Task: estimate the r2SCAN result for N on O's site in anatase TiO2 [I41/amd] (net spin 1 μB at charge +6 and 0 μB at charge +5, in a metastable form at charge +5) (remark: it has rearranged away from the named sites; one charge is never the lowest (negative U); an unsure charge correction; such values missed their lab check).
Answer: effective mode energy in charge state +6, one-dimensional +6/+5 configuration coordinate 45 meV, structural relaxation energy of the q = +5 state from the atomic positions of the q = +6 state 1.60 eV, Huang–Rhys factor for lattice relaxation after the charge-state change +6 → +5, evaluated in charge state +5 28 and effective mode energy in charge state +5, one-dimensional +6/+5 configuration coordinate 53 meV